| Formula | Space group | Method | Remark | TO phonon at Γ [cm⁻¹] | experiment |
|---|---|---|---|---|---|
| chalcopyrite ZnGeP2 | - | PBE | the highest polar mode's | 373 | - |
| tiemannite (HgSe) | - | revPBE | - | 101 | zone-centre TO phonon 130 cm⁻¹ |
| brucite (Mg(OH)2) | - | LDA | the highest polar mode's | 3639 | - |
| zinc-blende AlP | F-43m | revPBE | - | 422 | zone-centre TO phonon 54.5 meV (zincblende) |
| rutile MnF2 | P42/mnm | r2SCAN+D3 | D3 may have made this false; the highest polar mode's | 372 | - |
| villiaumite (NaF) | - | PBE0 | - | 239 | zone-centre TO phonon 246.2 cm⁻¹ (300 K) |
| zircon-type LuVO4 | - | r²SCAN | the highest polar mode's | 828 | - |
| Mg3Al2Si3O12 garnet | - | BLYP | the highest polar mode's | 914 | - |
| RbCoF3 | Pm-3m | PBEsol | the highest polar mode's | 371 | - |
| rock-salt RbCl | Fm-3m | revPBE | - | 84.8 | zone-centre TO phonon 116 cm⁻¹ (infrared reflectivity oscillator fit) |
| monoclinic NiWO4 | - | PBE0 | the highest polar mode's | 884 | - |
| Li2GeO3 | Cmc21 | r2SCANh | the highest polar mode's | 825 | - |